Computed values

At the r2SCAN ΔSCF on r2SCAN+rVV10 geometries level, a C atom (in C5H9O2; bonded to 3 H and C; one of 3 alike) of reacted tBuCOOH (split into C5H9O2 (on Hf) and H (on O)) on amorphous HfO2 with 6.7 OH per nm² (coverage 0.84 per nm²) (remark: not checked against measurements; one small patch, and a learned potential made the glass; other products may be lower) shows a core-level C 1s binding-energy shift (relative to C bonded to 3 H and C in gaseous tBuCOOH, a mean over 3 such atoms) of -0.70 eV, an initial-state part of the C 1s shift (relative to C bonded to 3 H and C in gaseous tBuCOOH, a mean over 3 such atoms) of 0.13 eV and a final-state (screening) part of the C 1s shift (relative to C bonded to 3 H and C in gaseous tBuCOOH, a mean over 3 such atoms) of -0.83 eV.
According to r2SCAN+rVV10, a surface Ir atom (bonded to 9 Ir, and to N of the adsorbate; 1.1 Å below the adsorbate-free surface's top heavy atom) beside intact adsorbed HNEtMe on 0.25 ML O(fcc)/Ir(111)-(2×2) (at a coverage of 0.98/nm²) has a shortest Ir-Ir bond distance of 2.71 angstrom, an upper end of the Ir–Ir bond-length range of 2.79 angstrom and a r(Ir_surf–N_ads) of 2.20 angstrom.